Computed values

At the DFT-r2SCAN level, Ti2Ge [P4/nmm] shows a ΔHf of -0.65 eV atom⁻¹.